DFT (LDA) predicts that ZrScBC$_{2}$ (space group Cmcm, no. 63) has an average DOS within approximately ±0.4 eV of the Fermi level of 0.234 states/eV per atom.
DFT (PBE) predicts that ScCu2PS2 (space group I4/mmm) (remark: doubtful: it includes the strain energy of another functional's geometry) has a formation energy per atom of -0.5 eV/atom.
r2SCAN+D3(BJ) gives Li$_{9}$Al$_{4}$ (001) (space group C2/m, no. 12) (15.5 Å film) an average DOS within approximately ±0.2 eV of the Fermi level of 0.233 states/eV per atom.
DFT (PBEsol) gives a (001)-oriented slab of Cr (about 10 Å thick, with Co for the outermost Cr) an average DOS within approximately ±0.2 eV of the Fermi level of 0.983 states/eV per atom, an electron spin polarization in an energy window around E$_{F}$ of 13.46 % and a max. atomic spin moment m$_{s}$ of 1.048 μB.